DFT results

| crystal | space group | case | theory | remark | result | lab value |
|---|---|---|---|---|---|---|
| Cs3AuGe4 | Pmmn, no. 59 | - | SevenNet-0 (machine-learned potential) | - | ΔEf -0.3 eV/atom | - |
| HgZn2S3 | R3m | (11-20) surface, 7.8 Å film | WC | - | conduction band minimum below the vacuum level 4.0 eV | - |
| Zr4MoIr3 | I4/mmm, no. 139 | point defect Ir(Zr)^×, supercell of 32 atoms | vdW-DF2 | - | electronic density of states near the Fermi level (within about 0.4 eV) 0.613 states/eV per atom | - |
| V2MoAu(100) surface | P4/nmm, no. 129 | 9.2 Å slab | r²SCAN+SOC | - | electronic density of states near the Fermi level (within about 0.2 eV) 0.902 states/eV per atom | - |
| Mn3WO6 | R-3, no. 148 | point defect v(W)^× (site 2 of 2), supercell of 40 atoms | TASK | not the ground state | total spin moment ms of the cell 54 μ_B; highest spin magnetic moment among all atomic sites 4.502 μ_B | - |
| Pb5SnSeS5 | Pm, no. 6 | - | hybrid DFT (HSE06) | - | calculated band gap 0.5 eV | - |
| 4H hexagonal Ag(11-20) surface | - | 8.6 Å slab | hybrid DFT (HSE06) | - | calculated band gap 0.0 eV | bulk Ag (Fm-3m): band gap = 0 eV (a metal, no gap) |
| MgAl2O4 | Cmcm | P substituting for Mg, 25% P | DFT (LDA) | - | total spin moment ms of the cell 0.996 μ_B; highest spin magnetic moment among all atomic sites 0.398 μ_B | - |
| InGa3Al2AsSb5 | P1, no. 1 | - | DFT (r2SCAN) | - | volume 29 Å³ per atom | - |
| Cs3H2F | I4/mmm | (100) surface, 6.5 Å film | DFT (r2SCAN) | - | conduction band minimum below the vacuum level 0.6 eV | - |
| ScCuOS(11-20) surface | R-3m, no. 166 | 7.2 Å slab | DFT (LDA) | - | conduction band minimum below the vacuum level 4.2 eV | - |
| Au3InSb2 | I4/mmm | (110) surface, 8.4 Å film | DFT (r2SCAN) | - | mean nearest-neighbor separation 2.768 Å; height difference between the highest and lowest nuclei in the film 5.705 Å; minimum atomic pair distance r_min 2.711 Å | - |
| CdI2-type HfTe2 | - | point defect Nb(Hf), 1 out of 9 | SevenNet-l3i5 (machine-learned potential) | doubtful: it includes the strain energy of another functional's geometry | substitutional energy 1.4 eV | - |
| Sr2SnO4 | P4_2/ncm, no. 138 | point defect Cd(Sr), 1 out of 8 | MACE-MPA-0 (machine-learned potential) | - | substitutional energy 4.0 eV | - |
| WRu3CoSi5(110) surface | P4mm, no. 99 | 4.1 Å slab | hybrid DFT (HSE06) | - | calculated band gap 0.0 eV | - |
| VPd2NiGe2 | P21/m | (100) surface, 6.2 Å film | r²SCAN+rVV10 | doubtful: it includes the strain energy of another functional's geometry | surface energy per unit area 1.3 J m-2 | - |
| YMn3AlGa3O12 | R-3, no. 148 | - | r²SCAN+rVV10 | not the ground state | ΔEf -2.5 eV/atom | - |
| PrAgSb2 | P4/nmm | - | DFT (r2SCAN) | - | magnetic moment 0.5 μB/atom | - |
| Rh3Co4Ti | Pmm2, no. 25 | - | DFT (PBEsol) | - | magnetic moment 0.6 μB/atom | - |
| Ta5Nb2MoC8 | C2/m | neutral Nb-on-Ta antisite (site 2 of 4), 32-atom cell, from the pure elements | DFT (PBEsol) | - | formation energy 0.1 eV | - |
| Pt3Cu(10-10) surface | R-3m, no. 166 | 4.7 Å slab | DFT (PBEsol) | - | electronic density of states near the Fermi level (within about 0.2 eV) 1.405 states/eV per atom | - |
| Co6GaAl5 | Cmmm, no. 65 | point defect v(Co)^× (next to 6 Al and 2 Ga), supercell of 36 atoms | DFT (PBEsol) | doubtful: the average over energy may be far from the value at the Fermi level itself, and can even change the other way | electronic density of states near the Fermi level (within about 0.4 eV) 0.463 states/eV per atom | - |
| delta-AuSn | P63/mmc | Ag substituting for Au, 12.5% Ag | MS1 | - | electronic density of states near the Fermi level (within about 0.4 eV) 0.362 states/eV per atom | - |
| LaFeCN | P4/nmm | - | DFT (PBEsol) | without LO-TO splitting | maximum zone-center phonon frequency (no LO-TO splitting) 868 cm^-1 | - |